First-principles data

1. AgLaPd₄ (Cmmm): r²SCAN shear modulus 45 GPa, Young's modulus 121 GPa
2. GaO (I4/mmm): r²SCAN energy of formation -1.67 eV/atom
3. BCu₃K₄O₅ (P2₁/m): r2SCAN+U energy of formation -1.53 eV/atom
4. B₂C₂LiNa (Pbam): r²SCAN shear modulus 113 GPa, Young's modulus 266 GPa